According to GGA-PBEsol, a neutral vacancy on the hafnium sublattice in HfZrO4 in P-4m2 (24-atom cell) has an average outward movement of the atoms coordinating the defect site of 0.068 angstrom and a maximum atomic displacement in the host lattice of 0.237 angstrom.
According to GGA-PBEsol, a neutral vacancy on the copper sublattice in HgBa2CuO4 in P4/mmm (32-atom cell) has an average outward movement of the atoms coordinating the defect site of 0.135 angstrom and a maximum atomic displacement in the host lattice of 0.135 angstrom.
According to GGA-PBE, a neutral vacancy on the oxygen sublattice in MgZnO2 in P-4m2 (32-atom cell) has an average outward movement of the atoms coordinating the defect site of -0.088 angstrom and a maximum atomic displacement in the host lattice of 0.234 angstrom.
At the GGA-PBE level, a neutral vacancy on the hafnium sublattice (6-fold site) in Hf3Ge2 in P4/mbm (30-atom cell) shows an average outward movement of the atoms coordinating the defect site of -0.073 angstrom and a maximum atomic displacement in the host lattice of 0.157 angstrom.
At the r²SCAN+D3(BJ) level, a neutral vacancy on the tellurium sublattice (site 1 of 3) in Bi4Se3Te3 in Cm (30-atom cell) shows an average outward movement of the atoms coordinating the defect site of -0.197 angstrom and a maximum atomic displacement in the host lattice of 0.215 angstrom.
At the r²SCAN level, neutral scandium on the magnesium site in CsCl-type MgSc (32-atom cell) shows an average outward movement of the atoms coordinating the defect site of 0.035 angstrom and a maximum atomic displacement in the host lattice of 0.055 angstrom.
At the GGA-PBE level, a neutral vacancy on the tantalum sublattice in TaNbC2 in P3m1 (36-atom cell) shows an average outward movement of the atoms coordinating the defect site of 0.042 angstrom and a maximum atomic displacement in the host lattice of 0.079 angstrom.
According to GGA-PBEsol, a neutral vacancy on the molybdenum sublattice in YNbMo4 in F-43m (24-atom cell) has an average outward movement of the atoms coordinating the defect site of -0.063 angstrom and a maximum atomic displacement in the host lattice of 0.159 angstrom.
According to GGA-PBEsol, a neutral O vacancy (4-fold site) in Zn2Ti3O8 in R-3m (26-atom cell) has an average outward movement of the atoms coordinating the defect site of -0.077 angstrom and a maximum atomic displacement in the host lattice of 0.374 angstrom.
According to GGA-PBEsol, neutral chromium on the molybdenum site in MoCr2Si6 in C222 (36-atom cell) has an average outward movement of the atoms coordinating the defect site of -0.041 angstrom and a maximum atomic displacement in the host lattice of 0.048 angstrom.
According to r²SCAN, a neutral vacancy on the titanium sublattice in TiNbSiGe in Cm (32-atom cell) has an average outward movement of the atoms coordinating the defect site of -0.076 angstrom and a maximum atomic displacement in the host lattice of 0.346 angstrom.
According to GGA-PBEsol, a neutral vacancy on the tellurium sublattice in α-GeTe in R3m (32-atom cell) has an average outward movement of the atoms coordinating the defect site of -0.196 angstrom and a maximum atomic displacement in the host lattice of 0.668 angstrom.
At the GGA-PBE level, a neutral vacancy on the titanium sublattice (site 1 of 3) in Ti3Mo3Al2C4 in P3m1 (48-atom cell) shows an average outward movement of the atoms coordinating the defect site of 0.034 angstrom and a maximum atomic displacement in the host lattice of 0.059 angstrom.
According to GGA-PBEsol, a neutral Pt vacancy in PtCuNi in F-43m (24-atom cell) has an average outward movement of the atoms coordinating the defect site of -0.771 angstrom and a maximum atomic displacement in the host lattice of 0.771 angstrom.
According to r²SCAN, neutral antimony on the gallium site (site 2 of 3) in GaAlSb2 in Pm (24-atom cell) has an average outward movement of the atoms coordinating the defect site of 0.241 angstrom and a maximum atomic displacement in the host lattice of 0.281 angstrom.
According to GGA-PBE, a neutral vacancy on the tellurium sublattice (site 2 of 2) in TeSe in C2 (36-atom cell) has an average outward movement of the atoms coordinating the defect site of 0.096 angstrom and a maximum atomic displacement in the host lattice of 0.944 angstrom.
At the GGA-PBEsol level, neutral silicon on the iridium site (site 2 of 2) in ZrTaIr2Si2 in Pmn2_1 (24-atom cell) shows an average outward movement of the atoms coordinating the defect site of 0.074 angstrom and a maximum atomic displacement in the host lattice of 0.113 angstrom.
At the GGA-PBEsol level, a neutral vacancy on the molybdenum sublattice (site 2 of 2) in TaMo3N4 in P-6m2 (32-atom cell) shows an average outward movement of the atoms coordinating the defect site of 0.021 angstrom and a maximum atomic displacement in the host lattice of 0.096 angstrom.
According to GGA-PBEsol, a neutral vacancy on the magnesium sublattice in Mg3ZnO4 in Pm-3m (32-atom cell) has an average outward movement of the atoms coordinating the defect site of 0.113 angstrom and a maximum atomic displacement in the host lattice of 0.126 angstrom.
According to GGA-PBEsol, a neutral vacancy on the cadmium sublattice (site 2 of 2) in MgCd2ZnO4 in Pm (32-atom cell) has an average outward movement of the atoms coordinating the defect site of 0.204 angstrom and a maximum atomic displacement in the host lattice of 0.482 angstrom.
According to GGA-PBE, a neutral vacancy on the oxygen sublattice in ZnFe2O4 in I4_1/amd (28-atom cell) has an average outward movement of the atoms coordinating the defect site of 0.268 angstrom and a maximum atomic displacement in the host lattice of 0.568 angstrom.
According to GGA-PBEsol, a neutral vacancy on the rhenium sublattice (site 2 of 2) in WRe3B8 in Cm (24-atom cell) has an average outward movement of the atoms coordinating the defect site of 0.005 angstrom and a maximum atomic displacement in the host lattice of 0.048 angstrom.
According to GGA-PBE, neutral germanium on the tin site in SnSi2CGe2 in Imm2 (30-atom cell) has an average outward movement of the atoms coordinating the defect site of -0.149 angstrom and a maximum atomic displacement in the host lattice of 0.156 angstrom.
At the PBE+D3(BJ) level, a neutral vacancy on the sulfur sublattice (site 2 of 5) in Hf3Zr2S10 in P-3m1 (45-atom cell) shows an average outward movement of the atoms coordinating the defect site of 0.314 angstrom and a maximum atomic displacement in the host lattice of 0.331 angstrom.
At the GGA-PBE level, a neutral Si vacancy (site 2 of 4) in GeSi2N4 in Pm (28-atom cell) shows an average outward movement of the atoms coordinating the defect site of 0.107 angstrom and a maximum atomic displacement in the host lattice of 0.198 angstrom.
At the r²SCAN level, a neutral O vacancy (next to 2 Sb and 1 Zn) in ZnSb2O4 in P42/mbc (28-atom cell) shows an average outward movement of the atoms coordinating the defect site of -0.084 angstrom and a maximum atomic displacement in the host lattice of 0.218 angstrom.
At the GGA-PBE level, a neutral vacancy on the oxygen sublattice (next to 3 Mg and 1 Pb) in Mg4SnPbO8 in F-43m (28-atom cell) shows an average outward movement of the atoms coordinating the defect site of 0.069 angstrom and a maximum atomic displacement in the host lattice of 0.267 angstrom.
According to GGA-PBEsol, a neutral vacancy on the scandium sublattice in ScRuB in P31m (27-atom cell) has an average outward movement of the atoms coordinating the defect site of -0.087 angstrom and a maximum atomic displacement in the host lattice of 0.230 angstrom.
According to GGA-PBEsol, a neutral vacancy on the tin sublattice in CdSnF6 in R-3 (under +1.2% of biaxial strain in the (0001) plane, 32-atom cell) has an average outward movement of the atoms coordinating the defect site of -0.393 angstrom and a maximum atomic displacement in the host lattice of 2.036 angstrom.
At the GGA-PBE level, a neutral S vacancy (next to 4 Cd) in Cd5HgS2Se4 in P3m1 (36-atom cell) shows an average outward movement of the atoms coordinating the defect site of -0.029 angstrom and a maximum atomic displacement in the host lattice of 0.746 angstrom.
According to GGA-PBE, a neutral vacancy on the zinc sublattice (site 2 of 6) in Zn2SSe in P3m1 (36-atom cell) has an average outward movement of the atoms coordinating the defect site of 0.033 angstrom and a maximum atomic displacement in the host lattice of 0.107 angstrom.
According to GGA-PBEsol, a neutral Si vacancy in beta-tin Si in I41/amd (32-atom cell) has an average outward movement of the atoms coordinating the defect site of 0.034 angstrom and a maximum atomic displacement in the host lattice of 0.113 angstrom.